{"formula": "Co at the Σ3 (111)[1-10] symmetric tilt grain boundary in bcc W", "case": "one solute atom per 0.70 nm²", "xc": "r²SCAN", "remark": "this method missed its lab check", "segregation energy from a substitutional site in bulk W (negative if bound) (most stable site) [eV]": -1.55}